Computed values

We ran TPSS on CoRu [Pm-3m] and found that its volume is 12 Å3/atom. When MoReS2Te2 [Imm2] (+1% biaxial strain in the (010) plane) is calculated with PBEsol, the volume is 22 Å3/atom. We ran PBE on CSi7 [R3] and found that its volume is 16 Å3/atom. We ran PET-MAD-S 1.6 (machine-learned potential) on Nb5CN4 [R-3m] and found that its volume is 11 Å3/atom. When ordered In0.5Ga0.25Al0.25P [Cm] is calculated with PET-OMat-S (machine-learned potential), the volume is 23 Å3/atom. When Ga3Al2As3Sb2 [I-4m2] is calculated with PBE, the volume is 26 Å3/atom. We ran PBEsol on TiCaB4C4 [P4/m] and found that its volume is 9 Å3/atom. We ran r2SCAN+D3(BJ) on GaB5N6 [P-62m] and found that its volume is 10 Å3/atom.